Simulation summary

rutile (titanium dioxide), (100) slab by r2SCAN+U+rVV10 → specific surface energy 1.24 J/m²; vs measured: TiO2 (rutile, P42/mnm): mean surface energy 2.2 J/m² (calorimetry)
PdAl2 [Fm-3m], (211) surface by DFT (r2SCAN) → specific surface energy 1.17 J/m²
K2NaAlF6 [Fm-3m] by diffusion Monte Carlo on cohesion (with LDA's fixed nodes, against r2SCAN) → change in cohesive energy on going from DFT to diffusion QMC 0.05 eV per atom
CsVN2 [Fd-3m] by DFT (r2SCAN) → ρ_calc 4.89 g cm⁻³, energy relative to competing phases -198 meV/atom, cohesive energy (E_coh) 4.70 eV per atom
Cs₂CrSe₃ [Cmcm] by DFT (r2SCAN) → maximum local magnetic moment 2.36 Bohr magnetons, net magnetization 0.11 T, absolute value of the spin polarization at EF 100 %, E(lowest non-FM order) − E(FM) 7 meV per magnetic atom
two-layer pseudowollastonite (calcium metasilicate) [C2/c] by DFT (r2SCAN) → ρ_calc 2.92 g cm⁻³, energy relative to competing phases 17 meV/atom, cohesive energy (E_coh) 6.31 eV per atom; vs measured: density 2.9 g/cm³ (pseudowollastonite)
ScCu₃Ga₂ [P6₃/mmc] by DFT (r2SCAN) → bulk modulus B0 118 GPa
NaSrP₃O₉ [P1̄] by hybrid DFT (HSE06) → theoretical energy gap 7.55 eV